Q: What does HISS give for trigonal ordered SnS0.25Se1.5Te0.25 (space group P3m1)?
A: The D(E) averaged from about 0.4 eV below to about 0.4 eV above E_F is 0.095 states/eV per atom.

Q: What does r²SCAN+SOC give for rhombohedral C4NNb5 (space group R-3m) (at 10 GPa)?
A: The D(E) averaged from about 0.2 eV below to about 0.2 eV above E_F is 0.358 states/eV per atom.

Q: What does vdW-DF2 give for Ni3Pd3Sn2 (space group P21/m)?
A: The D(E) averaged from about 0.4 eV below to about 0.4 eV above E_F is 0.671 states/eV per atom.

Task: estimate the DFT-PBEsol result for trigonal Fe5Ge (space group P-3m1).
Answer: mean atomic volume 11.1 A^3/atom

Q: What does DFT-PBEsol give for tetragonal BFe3 (space group I-42m) (-1.5% biaxial strain in the (001) plane)?
A: The D(E) averaged from about 0.4 eV below to about 0.4 eV above E_F is 0.970 states/eV per atom, the spin polarization near E_F is 3.18 %, the highest spin moment of any atom is 1.767 μB, the strain-induced change in total energy is 6.544 meV atom⁻¹ and the mean biaxial stress (tension positive) is -7.473 GPa.

Task: estimate the DFT-PBEsol result for In2BP2As (space group Cm).
Answer: minimum optical phonon frequency ω_min at the Γ point (imaginary modes negative) 46.52 cm-1

Task: estimate the mBEEF result for Mg2GeSe4 (space group Fd-3m) (-0.75% biaxial strain in the (001) plane).
Answer: mean atomic volume 22.9 A^3/atom

Task: estimate the MACE-MPA-0 (machine-learned potential) result for tetragonal AgIr4Ni3 (space group P-4m2).
Answer: mean atomic volume 13.6 A^3/atom